Formula, Symmetry, System, Theory, Density of states within about 0.4 eV of the Fermi energy [states/eV per atom]
trigonal C3 Ta1 Ti2, "P3̄m1, #164", "phosphorus incorporated on the carbon sublattice (P(C)) (next to 3 Ta and 3 Ti), 1 of 12 replaced", r2SCAN+SOC, 0.247
monoclinic Au4 Cu3 In1, "C2/m, #12", -, HSE06, 0.238